Calculated properties

| Formula | Symmetry | Method | Result |
|---|---|---|---|
| tetragonal CdF<sub>8</sub>LiW | I-4 | r2SCAN+U | magnitude of the W spin magnetic moment with spin-orbit coupling 0.50 μB; net spin magnetic moment including spin–orbit interaction 0.99 μB per formula unit |
| monoclinic Au<sub>2</sub>MnPd<sub>8</sub> | C2/m | r2SCAN meta-GGA | magnitude of the Mn spin magnetic moment with spin-orbit coupling 4.20 μB; magnitude of the Pd spin magnetic moment with spin-orbit coupling 0.23 μB; net spin magnetic moment including spin–orbit interaction 6.15 μB per formula unit |
| mawbyite (As<sub>2</sub>Fe<sub>2</sub>H<sub>2</sub>O<sub>10</sub>Pb) | - | r2SCAN+U | magnitude of the Fe spin magnetic moment with spin-orbit coupling 3.99 μB |
| MnNp2Cl8 | C2/m | r2SCAN+U+rVV10 | magnitude of the Mn spin magnetic moment with spin-orbit coupling 4.50 μB; magnitude of the Np spin magnetic moment with spin-orbit coupling 3.54 μB |
| orthorhombic CoMn<sub>2</sub>Sb | Imm2 | r2SCAN meta-GGA | magnitude of the Mn spin magnetic moment with spin-orbit coupling 3.68 μB; magnitude of the Co spin magnetic moment with spin-orbit coupling 1.72 μB |
| tetragonal NO<sub>2</sub>SrU | I4/mcm | r2SCAN meta-GGA | magnitude of the U spin magnetic moment with spin-orbit coupling 0.87 μB |
| monoclinic K<sub>2</sub>PaS<sub>6</sub>Sc<sub>2</sub> | C2/m | r2SCAN+rVV10 | magnitude of the Pa spin magnetic moment with spin-orbit coupling 0.77 μB; net spin magnetic moment including spin–orbit interaction 0.93 μB per formula unit |
| monoclinic K<sub>5</sub>O<sub>6</sub>W | C2/m | r2SCAN meta-GGA | magnitude of the O spin magnetic moment with spin-orbit coupling 0.16 μB; net spin magnetic moment including spin–orbit interaction 1.00 μB per formula unit |
| rhombohedral MnO<sub>8</sub>Pt<sub>3</sub> | R-3m | r2SCAN+rVV10 | magnitude of the Mn spin magnetic moment with spin-orbit coupling 2.64 μB |
| Ni2IrCu | Cmmm | r2SCAN meta-GGA | magnitude of the Ni spin magnetic moment with spin-orbit coupling 0.48 μB; magnitude of the Ir spin magnetic moment with spin-orbit coupling 0.26 μB; net spin magnetic moment including spin–orbit interaction 1.16 μB per formula unit |
| tetragonal IrN<sub>2</sub>SnSr<sub>5</sub> | P4/mmm | r2SCAN+rVV10 | magnitude of the Ir spin magnetic moment with spin-orbit coupling 0.65 μB; magnitude of the N spin magnetic moment with spin-orbit coupling 0.27 μB |
| HfZrCoNi | Amm2 | r2SCAN meta-GGA | magnitude of the Co spin magnetic moment with spin-orbit coupling 0.80 μB |
| tetragonal Ir<sub>5</sub>NbV<sub>4</sub> | P4/mmm | r2SCAN meta-GGA | magnitude of the V spin magnetic moment with spin-orbit coupling 0.74 μB |
| CuInCr4Te8 | F-43m | r2SCAN+rVV10 | magnitude of the Cr spin magnetic moment with spin-orbit coupling 3.16 μB; net spin magnetic moment including spin–orbit interaction 12.06 μB per formula unit |
| orthorhombic Ca<sub>2</sub>CoIr<sub>2</sub> | Immm | r2SCAN meta-GGA | magnitude of the Co spin magnetic moment with spin-orbit coupling 1.91 μB |
| tetragonal CrPt<sub>6</sub>V | P4/mmm | r2SCAN meta-GGA | magnitude of the V spin magnetic moment with spin-orbit coupling 1.41 μB; magnitude of the Cr spin magnetic moment with spin-orbit coupling 3.26 μB; magnitude of the Pt spin magnetic moment with spin-orbit coupling 0.12 μB; net spin magnetic moment including spin–orbit interaction 4.16 μB per formula unit |